compound	space group	case	functional	substitutional energy [eV]
ReW2O9	No. 65	Nb_W, 1 in 4	PBEsol	-1.22